Calculated properties

At the DFT (r2SCAN) level, Li/Hf co-substituted wurtzite AlN with cation-site fractions of 4.17% Li and 8.33% Hf (single-domain, fully relaxed Al₄₂Hf₄Li₂N₄₈ supercell, one special quasi-random structure) (remark: the same calculation in r2SCAN+rVV10 missed its lab check) shows a piezoelectric coefficient d33 of 7.9 pm/V, a piezoelectric coefficient d31 of -3.1 pm/V, a piezoelectric coefficient d15 of -2.6 pm/V and a film piezoelectric modulus d33,f under substrate clamping, along c of 5.64 pm/V.
According to r2SCAN+rVV10, vacancy-compensated Sb-doped Pca2₁ HfO₂, Sb on 18.8% of cation sites and vacancies on 4.69% of O sites (zero stress, single Hf₂₆Sb₆O₆₁ SQS, single domain, axis 1 ∥ long axis, axis 3 ∥ P (fluorite reference)) (remark: not checked against measurements) has a piezoelectric coefficient d33 of -2.2 pm/V, a piezoelectric coefficient d31 of -6.3 pm/V, a piezoelectric coefficient d32 of -2.8 pm/V, a piezoelectric coefficient d15 of -11.1 pm/V, a piezoelectric coefficient d24 of 4.6 pm/V and a film piezoelectric modulus d33,f under substrate clamping, along c of -4.50 pm/V.